Simulation summary

r²SCAN+U run on Y2V2O7 in P-1, at 600 K finished: percentage ratio of third-order to harmonic forces under classical thermal sampling = 23, 4ph percentage of the scattering rate of heat-carrying modes = 12, coherence contribution to lattice thermal conductivity in percent = 18
r²SCAN+rVV10 run on CuAu-I-type GaSb0.5As0.5, at 600 K finished: phonon thermal conductivity (κph) = 12 W/(m·K), isotopically pure lattice thermal conductivity = 12 W/(m·K), lattice contribution to the thermal conductivity with 100 nm grains = 6.1 W/(m·K), lattice thermal diffusivity αL = 7.3 mm²/s, constant-volume volumetric heat capacity ρc_v = 1.61 MJ/(m³ K), heat-capacity-weighted anharmonic linewidth (% of frequency) = 1.4
r2SCAN run on La5Y3O12 in I212121 finished: root-mean-square displacement of oxygen atoms along a at 298 K = 0.084 Å, rms vibrational amplitude of O in the b direction at 298 K = 0.085 Å, √⟨u_c²⟩ of O at 298 K = 0.085 Å
HSE06 run on GeNF in Cmc21 finished: ion-clamped dielectric constant = 3.24, refraction index = 1.80, birefringence Δn = 0.265, sub-bandgap reflectance = 0.082, electronic part of the polarisability (αel) = 3.87 Å³ per formula unit
r²SCAN+rVV10 run on CsTmSiS4 in P212121, at 600 K finished: percentage ratio of third-order to harmonic forces under classical thermal sampling = 24, 4ph percentage of the scattering rate of heat-carrying modes = 18, coherence contribution to lattice thermal conductivity in percent = 27
r²SCAN+rVV10 run on P-phase MoCu2S4, at 600 K finished: median phonon mean free path for heat conduction = 20 nm, median vg of heat-carrying phonons = 2.4 km s⁻¹, median lifetime of the phonons responsible for heat conduction = 7.2 ps
r²SCAN + SOC run on AgScCr2O8·2H2O in P-1 (remark: The undoped crystal's own electrons and holes change the coefficient by 10 μV/K or more up to 10¹⁸ per cm³ at 900 K, and the second set's often at heavier doping and lower temperature too. Those values hang on the gap, and on giving electrons and holes the same relaxation time. r2SCAN usually makes a gap too narrow. HSE06 gives these bands a gap of 2.81 eV; The holes are so heavy that they may hop rather than move in bands, which the calculation assumes) finished: undoped thermopower at 900 K with ∇T along the direction of best electrical conduction = -906 uV/K, intrinsic Seebeck coefficient along the second most conductive axis at 900 K = -489 uV/K, S (undoped, third-best conducting axis, 900 K) = -687 uV/K
r2SCAN run on HgCs2F4 in I4/mmm finished: vibrational Helmholtz free energy at 50 K = 23 meV/atom, vibrational Helmholtz free energy at 100 K = 15 meV/atom, vibrational Helmholtz free energy at 200 K = -13 meV/atom, vibrational Helmholtz free energy at 298 K = -53 meV/atom, vibrational Helmholtz free energy at 600 K = -218 meV/atom, vibrational Helmholtz free energy at 1000 K = -496 meV/atom